Computed values

Ti2WNi (Fm-3m), +1.5% uniaxial strain along [001] by PBEsol → lowest ω_opt(Γ) (< 0 if imaginary) 182.6 cm-1
orthorhombic NaGeNO (Pmmn) by HSE06 → computed E_gap 2.77 eV
monoclinic SrGe2P2 (C2/m) by r2SCAN → N(E) within ~0.4 eV of EF 0.076 states/eV per atom
wurtzite SiGe (P63mc) by HSE06 → cell volume per atom 21.4 Å³/atom
Ba4Mn4Sn3Ge (I4mm) by r2SCAN (remark: not the ground state; without LO-TO splitting) → highest phonon wavenumber at q = 0 (without LO–TO splitting) 174 cm-1
tetragonal ReAlSn (P4/nmm) by vdW-DF3-opt1 (remark: doubtful: the gap is so narrow that the bands may be crossed or inverted) → computed E_gap 0.03 eV
niobium iron antimonide half-Heusler, -1% equibiaxial strain in (001) by PBEsol → computed smallest direct gap 1.222 eV
orthorhombic WV3N4 (Pmm2) by mBEEF → N(E) within ~0.2 eV of EF 0.315 states/eV per atom
orthorhombic In2Ga2AlAs5 (Imm2) by PBEsol → bulk modulus K 64 GPa
Zn3Mg2STe4 (R3m) by PBEsol → average electron effective mass 0.12 m0
SrGaSb (P3m1) by PBEsol (remark: without LO-TO splitting) → highest phonon wavenumber at q = 0 (without LO–TO splitting) 174 cm-1
rhombohedral Na2CaGeCl6 (R3), -2.25% biaxial (0001) strain at constant perpendicular cell length by r2SCAN → mean nearest-neighbour distance 2.666 Å, d_min(Cl–first shell) 2.638 Å, distance from Cl to its farthest first-shell neighbor 2.811 Å
tetragonal TaCu5 (P4/mmm) by PBEsol → c-axis resistivity scaling figure of merit (ρ0λ) 12.39 10⁻¹⁶ Ω m²
orthorhombic W5Ag (Cmmm), -1% equibiaxial strain in (001) by r2SCAN → cell length a 4.507 Å, cell parameter along the b axis 9.236 Å, unit-cell parameter c 4.612 Å, calculated density 17.77 g/cm^3, mean nearest-neighbour distance 2.700 Å, d_min(W–first shell) 2.648 Å
orthorhombic Ga2TaAsO8 (Cmmm), -3.6% equibiaxial strain in (010) by r2SCAN → distance from As to its farthest first-shell neighbor 1.842 Å, lattice strain perpendicular to the (010) planes 2.462 %
hexagonal boron nitride by LDA → lowest ω_opt(Γ) (< 0 if imaginary) 52.95 cm-1
monoclinic PtSnSe4 (C2/m) by r2SCAN+D3(BJ) → cell volume per atom 24.1 Å³/atom
monoclinic Sr2HfZrO6 (Pm) by PBEsol → bulk modulus K 73 GPa
rhombohedral Ti2YS (R3m) by HSEsol → N(E) within ~0.2 eV of EF 0.796 states/eV per atom, average Fermi velocity 2.496 10⁵ m/s
Sc2InAlN4 (Pm) by AM05 (remark: doubtful: it includes the strain energy of another functional's geometry) → formation energy -1.12 eV/atom
monoclinic K3AlGa2Sb3H3 (Cm) by r2SCAN → low-frequency dielectric constant 10.1
Cd2Be2S3Se (R3m), -1.5% uniaxial strain along [1-100] by PBEsol → cell volume per atom 19.7 Å³/atom
cubic TiRhCuGa (F-43m), +2.4% equibiaxial strain in (111) by HSE06 (remark: without LO-TO splitting) → highest phonon wavenumber at q = 0 (without LO–TO splitting) 239 cm-1
monoclinic Cd5S2SeTe2 (C2/m) by r2SCAN → calculated density 6.629 g/cm^3, mean nearest-neighbour distance 2.748 Å, cell length a 13.57 Å, cell parameter along the b axis 4.065 Å, unit-cell parameter c 10.06 Å, interaxial angle β in the conventional cell 119.8 °
rhombohedral Sn2Si7C (R3m), +0.75% equibiaxial strain in (0001) by r2SCAN → lattice strain perpendicular to the (0001) planes -0.299 %
monoclinic zinc molybdate (P21/c), -1.5% biaxial (001) strain at constant perpendicular cell length by r2SCAN → mean nearest-neighbour distance 1.785 Å, d_min(Mo–first shell) 1.758 Å, distance from Mo to its farthest first-shell neighbor 1.761 Å
hexagonal Fe5Co (P-62m) by HSE06 → computed E_gap 0.00 eV
orthorhombic Sr3PbSe4 (Pmmm) by PBEsol (remark: without LO-TO splitting) → highest phonon wavenumber at q = 0 (without LO–TO splitting) 156 cm-1
rhombohedral Sn4SSeTe2 (R-3m) by vdW-DF2 → computed E_gap 0.25 eV
tetragonal TaPt2Ni (I-4m2) by PBEsol → bulk resistivity × MFP, directional mean 15.27 10⁻¹⁶ Ω m², bulk resistivity × MFP, basal plane 16.46 10⁻¹⁶ Ω m², c-axis resistivity scaling figure of merit (ρ0λ) 13.34 10⁻¹⁶ Ω m², Poisson's ratio νH in the Hill approximation 0.324, vL (polycrystal) 4.819 km s⁻¹, polycrystalline transverse sound velocity 2.457 km s⁻¹
orthorhombic strontium orthostannate (Cmce), at 10 GPa by r2SCANh+SOC → cell volume per atom 13.8 Å³/atom
tetragonal Ta2NbIr (P42/mmc) by PBEsol → lowest ω_opt(Γ) (< 0 if imaginary) 94.20 cm-1, ρph(300 K) in the ab plane 28.95 μΩ-cm, e-ph resistivity at 300 K (I ∥ c) 27.27 μΩ-cm, electron-phonon mass enhancement parameter λ 0.380, electron mean free path λ (300 K) 5.896 nm